Computed values

Crystal, Space group, Case, Theory, Heat of solution of antimony on the boron sublattice [eV], Enthalpy of solution of Sb substituting for B at the solubility limit [eV], Volume change per Sb atom substituting for B [Å³], Eb(Sb_B–vacancy) [eV]
PtB, R-3m, dilute Sb solute, r2SCAN, 2.62, 3.20, 16.4, 1.05